DFT results

RPBE on rescaled r2SCAN geometries gives an unsupported nanowire of diameter 0.45 nm with its axis along [110], made of cubic ScAl (Pm-3m, no. 221) (4 atoms per unit cell, composition Al₂Sc₂) (remark: functionals differ widely on its moments) a calculated electronic band gap of 0.27 eV.
DFT-r2SCAN predicts that decohesion between adjacent (111) planes in cubic BeSe (F-43m, no. 216) (split across an interplanar gap of 2.24 Å, exposing beryllium on one face and selenium on the opposite face) (remark: on a k-mesh that may miss the band edges) has a calculated Eg (rigid opening δ = 0.15 Å) of 3.08 eV, a calculated Eg (rigid opening δ = 0.3 Å) of 2.90 eV, a calculated Eg (rigid opening δ = 0.45 Å) of 2.64 eV, a calculated Eg (rigid opening δ = 0.6 Å) of 2.34 eV, a calculated Eg (rigid opening δ = 0.65 Å) of 2.23 eV and a calculated Eg (rigid opening δ = 0.8 Å) of 1.90 eV.
DFT-r2SCAN predicts that decohesion between adjacent (310) planes in cubic Si (Fd-3m, no. 227) (cut within an atomic layer, leaving some of its atoms on each side) (remark: this cut was chosen for its relaxed work, and a flat one may break fewer bonds; on a k-mesh that may miss the band edges) has a calculated Eg (rigid opening δ = 0.15 Å) of 0.78 eV, a calculated Eg (rigid opening δ = 0.3 Å) of 0.67 eV, a calculated Eg (rigid opening δ = 0.45 Å) of 0.48 eV, a calculated Eg (rigid opening δ = 0.6 Å) of 0.25 eV, a calculated Eg (rigid opening δ = 0.76 Å) of 0.00 eV and a calculated Eg (rigid opening δ = 0.8 Å) of 0.00 eV.
HSE06 on r2SCAN geometries predicts that hexagonal InN (P6₃mc, no. 186) (WZ, [10-10] tension, other σij = 0) (remark: on a coarse k-mesh that may miss the band edges) has an energy gap Eg at the strain of maximum r2SCAN stress of 0.12 eV.
HSE06 on r2SCAN geometries predicts that cubic ScN (Fm-3m, no. 225) (sheared along [11-2] on (111), cell otherwise free to relax) (remark: past the first instability in r2SCAN; on a coarse k-mesh that may miss the band edges) has an energy gap Eg at the strain of maximum r2SCAN stress of 0.32 eV.